Calculated properties

r²SCAN predicts that LaCuSb₂ (P4/nmm) has an E_f of -0.83 eV per atom.
r²SCAN predicts that CaNCl (C2/m) has an E_f of -1.63 eV per atom.
HSE06 predicts that Rb2PbO3 (Cmc21) has a theoretical E_gap of 2.80 eV.
a learned potential, Reuss's bound at 300 K, on a structure that the potential relaxed and DFT didn't predicts that KMo₃Te₃ (P6₃/m) has a Reuss-averaged bulk modulus BR at 300 K (ML potential) of 26 GPa.
r²SCAN+rVV10 predicts that Pb₃O₂(CO₃) (Pna2₁) has an E_hull (compound itself excluded from the hull) of 9 meV atom⁻¹.
DD-r²SCANH with spin-orbit coupling predicts that NaCaSb (F4̄3m) has a theoretical E_gap of 2.51 eV.
r²SCAN+rVV10 predicts that NaTlBi₂ (P4/mmm) has an E_hull (compound itself excluded from the hull) of 13 meV atom⁻¹ and a D(EF) of 0.39 per eV per atom.
rev-vdW-DF2 predicts that NH4In2I3 (P-42m) has a volume of 22.5 Å3/atom.
r²SCAN predicts that LuTiO₃Cl (C2/m) has an ε_inf of 4.37, a lowest optical phonon frequency at Γ of 83 cm⁻¹, an ω_max(Γ) with LO–TO splitting of 814 cm⁻¹ and a minimum principal static dielectric constant εs,min of 11.50.
r²SCAN predicts that La₃O₃(BO₃) (Pmn2₁) has a theoretical direct gap Eg^dir of 3.77 eV.
r²SCAN+rVV10 predicts that PbInI5 (I-4) has an E_f of -0.61 eV per atom.
r²SCAN+rVV10 predicts that Rb₃Au₃P₂ (R3̄m) has a volume of 28.3 Å3/atom.